DFT results

With r²SCAN+rVV10, we obtain for a surface Si atom (bonded to 3 O, and to C of the adsorbate; 1.9 Å below the adsorbate-free surface's top heavy atom) beside reacted 3-hexyne (turned into C7H13 (with CH3 from the slab, on Si)) on amorphous SiO2 with 4.1 Si-CH3 per nm² (coverage 0.69 per nm²) (remark: one small patch, and a learned potential made the glass; other products may be lower) a d_min(Si–O) of 1.62 Å, a distance from Si to its farthest bonded O neighbor of 1.66 Å and a distance from surface Si to the bonded C atom of the adsorbate of 1.84 Å.